First-principles data

HSEsol predicts that BeGaBS4 in I-4 has a volume of 16.5 Å³ per atom.
r²SCAN gives Zr6NiAl2 in P-62m a shear modulus of 55 GPa and a Young's modulus of 141 GPa.
r2SCAN+rVV10 gives tetragonal PbTl3F5 in P4/nmm, no. 129 a volume of 20.1 Å³ per atom.
r²SCAN predicts that ReF5 in I4/m has a largest atomic moment of 0.84 μB, a magnetisation of 0.00 T and a lead of parallel spins over the best other order of -67 meV per magnetic atom.
r²SCAN gives orthorhombic HfScSi2 in Amm2, no. 38 a shear modulus of 86.5 GPa and a Young's modulus of 213 GPa.
In the lab, AgBiTe2 (phase not stated) shows a density of 8.14 g/cm³ (X-ray density). In the lab, AgBiTe2 (rocksalt (B1), Fm-3m) shows a band gap of 0.3 eV. HSEsol predicts that AgBiTe2 in R-3m has a calculated least direct gap of 1.35 eV, a density of 8.39 g/cm³ and an energy above competing phases of 18 meV/atom.
r²SCAN predicts that rhombohedral Ni3Sr2Te2O12 in R3, no. 146 (remark: the magnetic order is undecided) has a largest atomic moment of 1.61 μB, a magnetisation of 0.00 T, a size of the spin polarisation at Fermi level of 0.0 % and a lead of parallel spins over the best other order of -1 meV per magnetic atom.
r²SCAN gives tetragonal TcZr2H6 in I4/mmm, no. 139 an energy above competing phases of 27 meV/atom and a states at Fermi level of 0.23 per eV per atom.